Computed values

K4AuI2Cl (P2/m) by BEEF-vdW (remark: doubtful: it includes the strain energy of another functional's geometry) -> energy relative to the P-1 order -4.639 meV/atom
SrCaAg2O4 (C2/c, monoclinic) by PBEsol -> energy relative to the P-1 order 1.580 meV/atom
Sn2S3Se (P1, triclinic) by TM (remark: doubtful: it includes the strain energy of another functional's geometry) -> energy relative to the P-1 order 1.549 meV/atom